* amorphous HfO2 with 6.7 OH groups/nm², surface Hf atom (bonded to 6 O, and to O of the adsorbate; 3.2 Å below the adsorbate-free surface's top heavy atom) beside intact adsorbed AlMe2(OiPr), adsorbed at a surface density of 0.84 × 10¹⁴ per cm²: r2SCAN ΔSCF on r2SCAN+rVV10 geometries (remark: its lab check passed, but had no case like this; one small patch, and a learned potential made the glass; its calibration, in a metal, may not carry over; less sure for a transition metal in a compound) core-level Hf 4f7/2 binding energy (from the vacuum level of the adsorbate-free surface, calibrated to one measured line) 20.86 eV
* the reaction BOC(CF3)(CHC(CF3)(O))* → hfac* + B* on Ru(0001), hfac: hexafluoroacetylacetonate: RPBE//rev-vdW-DF2 (remark: the barrier may be too low, as DFT didn't follow the whole path) activation barrier from the adsorbed reactant 1.25 eV
* Ca5Au4 (P21/c, No. 14), after r2SCAN structural relaxation, unit cell with c < a < b: LAK mean Fermi velocity 4.38 ×10⁵ m/s
* anatase TiO2 with 2 Sc for Ti and 1 W for Ti in 16 formula units, lowest arrangement found, stress-free, space group P-4m2, the ideal anatase cell's axes a ≤ b: r2SCAN+rVV10 (remark: not checked against measurements; functionals give different space groups; includes local shifts around the defects) ionic polarization from formal charges 0.0 μC/cm²
* In-doped wurtzite Ga0.75Sc0.25N with In on 2.08% of cation sites, zero stress, single Ga35Sc12InN48 SQS, homogeneous polarization switching via the nonpolar h-BN-like phase: r2SCAN (remark: not checked against measurements) switching barrier 278.6 meV per formula unit, energy of the reversed state relative to the start, with the dopants left in place 3.7 meV per formula unit, spontaneous polarization (half the charge switched along c) 120.9 μC/cm²
* alpha-Al2O3, Ba_Al, q = -1, Ba displaced from the lattice site, without electron-phonon scattering, isotropic average: PBEsol (partly with r2SCAN force constants) + T-matrix and Boltzmann transport (remark: the same calculation in r2SCAN missed its lab check on dopants that give free carriers; the defect's scattering is probably a little low) lattice thermal conductivity at 300 K (1e17 defects/cm³) 36.4 W/(m K), lattice thermal conductivity at 300 K (1e18 defects/cm³) 36.1 W/(m K), lattice thermal conductivity at 300 K (1e19 defects/cm³) 33.9 W/(m K), lattice thermal conductivity at 300 K (1e20 defects/cm³) 24.2 W/(m K), lattice thermal conductivity at 300 K (1e21 defects/cm³) 10.7 W/(m K)
* OH-terminated SiO2(101) (α-cristobalite, single silanols, 4.9 OH nm⁻²), etch step (*O)Si(OH)3 + HF(g) → *OH + SiF(OH)3(g) (HF breaking the last Si-O back bond; once the site has reacted with 2 H2O), 1.63 nm² surface cell: transition-state theory on RPBE//r2SCAN+rVV10 (remark: r2SCAN+rVV10 missed its lab check on barriers) log10 of the rate of crossing the barrier in s⁻¹ (from the gas at 1 Torr, per free site, 250 °C) -10.4, log10 of the rate of crossing the barrier in s⁻¹ (from the gas at 1 Torr, per free site, 600 °C) -5.6, log10 of the rate constant of crossing the barrier in s⁻¹ (from the adsorbed state, 25 °C) -15.9, log10 of the rate constant of crossing the barrier in s⁻¹ (from the adsorbed state, 250 °C) -3.9, log10 of the rate constant of crossing the barrier in s⁻¹ (from the adsorbed state, 600 °C) 2.6
* amorphous In-Ga-Zn oxide (In:Ga:Zn = 2:1:3), Zn atom (bonded to 5 O; 2.99 Å from the defect) at interstitial H (charge -1; as H on metal; nearest metals Zn at 1.6 Å, Zn at 1.9 Å, Zn at 2.1 Å, Zn at 2.3 Å and Zn at 3.0 Å): LAK on r2SCAN geometries (remark: such values missed their lab check; a learned potential made the glass; usually not the lowest form at this charge) quadrupole coupling C_Q of ⁶⁷Zn -17.6 MHz
* Sr-site-substituted SrTiO3 in the perovskite structure (2 Ba per 8 f.u.), single SQS, zero stress, space group Cm: r2SCAN+rVV10 (remark: not checked against measurements) largest displacement of O from its ideal site 0.06 Å
* gas-phase dissociative electron attachment e⁻ + SnMeCl2 → SnCl2⁻ + CH3: ωB97M-V//ωB97X-D3(BJ) (remark: not checked against measurements) thermochemical threshold energy at 0 K -0.62 eV
* Ag-doped Σ7 (321)[-111] symmetric tilt grain boundary in bcc Mo, solute concentration at the boundary of 1 atom/0.93 nm²: RPBE (remark: the same calculation in r2SCAN missed its lab check) segregation energy from a substitutional site in bulk Mo (negative if bound) (most stable site) -0.84 eV
* BN (F-43m, No. 216), Cl_N, defect charge of +2: r2SCAN on-site force constant of Cl (in any direction) 28.3 eV/Å²
* aqueous cleavage of the Si-O bond of Si(OH)-O at a corner of the cage Si4O6, whose other corners bear H (a cluster model of SiO2) by HF with H3O⁺, with 3 extra water molecules treated explicitly, 1 mol L⁻¹ preassembled etchant, via an associative pathway: ωB97M-V/SMD//B3LYP-D4 (remark: this method missed its lab check) Gibbs energy of the reactant complex relative to the separated reactants (25 °C) 35.6 kJ/mol, Gibbs energy of the first transition state relative to the separated reactants (Si-F forms and H transfer, 25 °C) 48.6 kJ/mol, Gibbs energy of the intermediate relative to the separated reactants (adduct, 25 °C) 38.9 kJ/mol, Gibbs energy of the second transition state relative to the separated reactants (Si-O breaks and H transfer, 25 °C) 42.1 kJ/mol, Gibbs energy of the product complex relative to the separated reactants (25 °C) -58.3 kJ/mol
* dissociative attachment of a free electron to SiHF2Cl (gas phase, products SiHF2⁻ and Cl): CCSD(T)//ωB97X-D3(BJ) (remark: not checked against measurements) thermochemical threshold energy at 0 K 3.31 eV
* wurtzite GaN with Ca on 16.7% of the cation sites and Si on 16.7% of the cation sites, (0001) film at -2% biaxial strain, one quasi-random Ga32Ca8Si8N48 cell, single domain: LDA (remark: not checked against measurements) piezoelectric constant e31 -0.65 C/m², piezoelectric constant e15 -0.48 C/m², piezoelectric constant e31,f of a clamped film -0.83 C/m²
* amorphous HfO2 on monolayer MoS2, O atom (bonded to 1 H at 0.97 Å and 2 Hf at 2.10 to 2.17 Å; bonded to the added H; 1.1 Å into the amorphous HfO2 from the interface) at interstitial H (charge +1; 0.2 Å into the amorphous HfO2 from the interface) in a stack: HSE06 ΔSCF on HSE06+D3(BJ) geometries (remark: atoms' shifts narrowly missed their lab check; one small model of the interface) core-level O 1s binding-energy shift (relative to the same atom without the defect) 2.69 eV